Calculated properties

According to r2SCAN+D3(BJ), C4HAs5 (P21/c) has a volume per atom of 16 Å³ per atom.
According to SevenNet-l3i5 (machine-learned potential), tetragonal PdGa6 (P4/mmm) (remark: doubtful: it relaxed to a cell whose proportions differ from the given one's by over 8%; without LO-TO splitting) has a top zone-centre optical mode of 164 cm⁻¹.